First-principles data

PBE predicts that silicon incorporated on the aluminum sublattice in AlGa3O6 (R3) (1 out of 4) has a substitutional energy of 2.9 eV.
LDA predicts that AsP3 (R-3m) (remark: doubtful: differences from other cells or methods may come from unequal k-meshes, smearings or other settings) has a bulk modulus of 65 GPa.
HSEsol predicts that a (11-20) slab of F6RbSb (R-3) (3.9-Å-thick slab) has a calculated lowest direct bandgap of 7.997 eV.
PBEsol gives a neutral cobalt-on-iron antisite in CoFe (Pm-3m) (supercell of 32 atoms) an average outward displacement of the defect's nearest neighbors of 0.020 Å and a max. displacement of host atoms of 0.030 Å.
PBEsol gives BrIP2Sn2 (Cm) a mass density of 4.894 g cm⁻³, an average nearest-neighbour interatomic distance of 2.663 Å, a lattice parameter along the a axis of 12.94 Å, a lattice parameter b of 7.672 Å, a cell parameter along the c axis of 8.937 Å and an angle between the a and c axes of the conventional cell of 129.3 degrees.
PBEsol predicts that the (010) surface of BaScGa8 (C2/m) (4.6 Å film) has a WF of 3.9 eV.
PBEsol predicts that Ge3N8Si2Sn (Pm) has an average electron effective mass of 0.30 m₀.
r2SCAN predicts that gallium incorporated on the indium sublattice in Al3InNi4 (Im-3m) (1 out of 4) has a density of electronic states g(E) within roughly 0.4 eV on either side of the Fermi level of 0.446 states/eV per atom.
MACE-MPA-0 (machine-learned potential) predicts that a neutral Pd-on-Mg antisite in CsCl-type MgPd (Pm-3m) (32-atom cell, Mg-rich) has a formation energy of 2.3 eV.
PBE gives a neutral barium self-interstitial in As4BaIn4Sr (P-3m1) (supercell of 30 atoms) a max. displacement of host atoms of 0.438 Å.
vdW-DF-cx predicts that the (100) surface of La2Si3N4O3 (P-421m) (3.9 Å film) has a calculated band gap of 2.8 eV.
MS2 predicts that a neutral fluorine interstitial in cuprite Cu2O (supercell size: 24 atoms, chemical potential limit: O-rich) (remark: doubtful: it includes the strain energy of another functional's geometry) has a formation energy of -1.7 eV.